{"compound": "Ga3In5Se6S2", "space_group": "P3m1, trigonal", "system": "substitutional bromine on the selenium site (site 2 of 6), 16.7% Br-doped", "method": "HSE06+D3(BJ)", "calculated gap between filled and empty levels [eV]": 0.000}
{"compound": "Pt5Co3(1 1 0)", "space_group": "P4/mmm, tetragonal", "system": "t_film = 3.8 Å", "method": "r²SCAN+SOC", "magnetic moment [μB/atom]": 1.08}
{"compound": "Au5Ag2Cu", "space_group": "I4/mmm", "system": "(100) surface, 10.0 Å film", "method": "PET-OMAD-S (machine-learned potential)", "surface energy [J/m2]": 1.26}
{"compound": "iron tetraphosphide", "system": "slab model of the (110) surface, ~9 Å thick, outermost P replaced by Sb", "method": "LDA", "ionization potential [eV]": 4.68}
{"compound": "ZnSbI", "space_group": "C2/c, monoclinic", "system": "substitutional indium on the zinc site, site fraction 1/10", "method": "r²SCAN+D3(BJ)", "remark": "doubtful: the k-mesh, or the interpolation on it, may be too coarse", "lattice constant a [Å]": 4.694, "lattice constant c [Å]": 4.191}
{"compound": "AlGa2ScN4", "space_group": "P-4m2, tetragonal", "system": "neutral scandium antisite on the aluminum site, 32-atom cell, μ_i = μ_i(pure element)", "method": "PET-OMat-S (machine-learned potential)", "formation energy [eV]": 0.09}
{"compound": "Al2GaInN4", "space_group": "I-42m, tetragonal", "system": "neutral gallium vacancy, 32-atom cell, μ_i = μ_i(pure element)", "method": "PET-OMat-S (machine-learned potential)", "formation energy [eV]": 7.07}
{"compound": "Y3GeTe2", "space_group": "Immm", "system": "(100) surface, 8.4 Å film", "method": "PET-OMat-S (machine-learned potential)", "surface energy [J/m2]": 0.91}
{"compound": "Ni2Nb(1 0 0)", "space_group": "Cmcm, orthorhombic", "system": "t_film = 7.8 Å", "method": "LDA", "remark": "doubtful: it includes the strain energy of another functional's geometry", "surface energy [J/m2]": 3.13}
{"compound": "Co6HfSi6(10-11)", "space_group": "P6/mmm, hexagonal", "system": "t_film = 7.3 Å", "method": "HSE06", "work function [eV]": 5.09}
{"compound": "SnCaN2", "space_group": "I-42d, tetragonal", "system": "substitutional phosphorus on the nitrogen site, site fraction 1/16", "method": "LDA", "remark": "doubtful: it includes the strain energy of another functional's geometry", "substitution energy [eV]": 0.87}
{"compound": "BaSiP2O8", "space_group": "C2/m", "system": "S substituting for O (4-fold site), 1 in 24", "method": "DD-r²SCANH", "calculated widest gap near the Fermi level [eV]": 8.461, "calculated gap between filled and empty levels [eV]": 8.461}
{"compound": "GaIn4As5", "space_group": "I4/m, tetragonal", "method": "SCAN+rVV10", "density of states within about 0.4 eV of the Fermi level [states/eV per atom]": 0.490}
{"compound": "bismoclite (bismuth oxychloride)", "experiment": "band gap 3.19 eV", "method": "PBEsol+D3", "calculated widest gap near the Fermi level [eV]": 2.464, "calculated gap between filled and empty levels [eV]": 2.464}
{"compound": "SrCuF4", "space_group": "I4/mcm", "system": "neutral F vacancy, 24-atom cell", "method": "r2SCAN", "largest spin moment on one atom [μB]": 0.750}
{"compound": "Au4CuGa", "system": "(010) film, about 11 Å thick ({001} on the underlying tetragonal axes), with Ag for the outermost Au", "method": "HSE06", "remark": "doubtful", "density of states within about 0.2 eV of the Fermi level [states/eV per atom]": 0.303}
{"compound": "SiAsS", "system": "neutral arsenic vacancy in a sheet, 36-atom supercell", "method": "r2SCAN", "net spin moment of the cell [μB]": 1, "largest spin moment on one atom [μB]": 0.085}
{"compound": "Te2As2Se", "system": "free-standing 2D crystal", "method": "HISS", "calculated widest gap near the Fermi level [eV]": 1.419, "calculated gap between filled and empty levels [eV]": 1.419}
{"compound": "SnAgBaNaSe4(1 0 0)", "space_group": "I-4, tetragonal", "system": "t_film = 3.7 Å", "method": "optB88-vdW", "electron affinity [eV]": 4.16}
{"compound": "NbTa10", "space_group": "C2/m, monoclinic", "method": "r²SCAN+SOC", "calculated band gap [eV]": 0.00}
{"compound": "LaCuAlSi2", "space_group": "I-4m2", "system": "(100) surface, 4.1 Å film", "method": "r²SCAN+SOC", "remark": "doubtful", "density of states within about 0.2 eV of the Fermi level [states/eV per atom]": 0.685}
{"compound": "Nb5Te4", "space_group": "I4/m", "system": "(110) surface, 7.3 Å film", "method": "r²SCAN+SOC", "density of states within about 0.2 eV of the Fermi level [states/eV per atom]": 0.522}
{"compound": "AlScTe3", "space_group": "R-3, rhombohedral", "method": "SCAN+rVV10", "energy of mixing from Sc2Te3 and Al2Te3 in the R-3 structure [meV/atom]": 37.34}
{"compound": "Bi2Ir(1 1 0)", "space_group": "C2/m, monoclinic", "system": "t_film = 7.8 Å", "method": "TM", "density of states within about 0.2 eV of the Fermi level [states/eV per atom]": 0.575}